DFT results

HSE gives Al2Ta2Zr2HfSi [#63] a computed band gap of 0.0 eV.
r2SCAN+rVV10 predicts that Sc2Te2S [P-1] has a formation energy of -1.7 eV per atom.
PBEsol+DMFT at 600 K with a fixed double counting gives the vanadium manganese carbide V3Mn2C2 [#139] (double counting: fixed, bands: pbesol, kelvin: 600) a smaller of the magnetic-ion shares of the valence and conduction band edge states in DMFT, taken as 0 when no gap exists or a wide band sets it of 0.00 %.
r²SCAN gives MgSnP2 [I-42d] a formation energy of -0.4 eV per atom.
r²SCAN predicts that the (211) surface of BaB6 [Pm-3m] has a specific surface energy of 2.2 J/m².
r2SCAN+U gives MnTiIrO6 [P42nm] a shear modulus of 104 GPa and a Young's modulus E of 274 GPa.
HSE gives ScSiO2N [Pna21] a computed band gap of 5.2 eV.
r²SCAN predicts that Cu3TaO4 [I-4] has a net magnetic moment μ of 0.0 Bohr magnetons per atom.
r2SCAN+rVV10 predicts that the (001) surface of Na2CdOF2 [I4/mmm] has an ionization potential of 3.7 eV.
r²SCAN predicts that the manganese cobalt silicide Mn2CoSi3 [#4] has a mass density of 6.15 g/cm3, an energy relative to the most stable decomposition products of 28 meV atom⁻¹, a cohesive energy E_c of 4.56 eV per atom and a density of states at the Fermi level of 0.23 per eV per atom.
r2SCAN+U predicts that Fe3GeO6 [#8] has a net magnetic moment μ of 0.4 Bohr magnetons per atom.
HSE predicts that the calcium yttrium telluride CaY2Te4 [#10] has a computed band gap of 1.2 eV.
GGA-PBEsol predicts that the (331) surface of half-Heusler TiIrAs [F-43m] (remark: may be polar) has a specific surface energy of 2.0 J/m².
PBEsol+DMFT at 600 K with a fixed double counting, paramagnetic predicts that Nb4TiTe2S6 [#194] (double counting: fixed, kelvin: 600) has an E_g (DMFT, paramagnetic) of 0.0 eV, a ratio of the DMFT effective mass to the band mass of 1.61, a Sommerfeld parameter γ per f.u. in dynamical mean-field theory (DMFT) of 13.9 mJ/(mol K²), a maximum persistent local moment μ_loc (one Cartesian component, paramagnetic DMFT) of 0.56 Bohr magnetons and a highest DMFT-calculated instantaneous local moment along the quantization axis of 1.69 Bohr magnetons.
r²SCAN gives the (10-11) surface plane of bismuth titanium osmium oxide BiTiOsO6 [#146] (remark: perhaps lowered by a distortion) a specific surface energy of 0.9 J/m².
r²SCAN gives the actinium rhodium oxide AcRhO3 [#221] a volume of 13 A^3/atom.
r²SCAN gives the lanthanum copper oxide La3CuO5 [#194] a net magnetic moment μ of 0.0 Bohr magnetons per atom.
r2SCAN+rVV10 predicts that RbGdCdSe3 [Cmcm] has a compression modulus of 27 GPa.
HSE gives the barium titanium oxide Ba2TiO4 [#139] a computed band gap of 3.3 eV.
r2SCAN+U gives perovskite VNaF3 a net magnetic moment μ of 0.0 Bohr magnetons per atom.
HSE gives VTaO3F4 [#6] a computed minimum direct band gap of 3.38 eV.
r²SCAN predicts that BaPoO3 [R3c] has a formation energy of -2.0 eV per atom.
r²SCAN gives Mg3HgO4 [Pmn21] a compression modulus of 117 GPa.
r²SCAN predicts that Li6Ti4Te9 [P-3m1] (remark: the magnetic order is undecided) has a largest local moment of 1.00 Bohr magnetons, a magnetisation μ_0M of 0.09 T and a ferromagnetic stabilization energy relative to the lowest competing magnetic order of 2 meV per magnetic atom.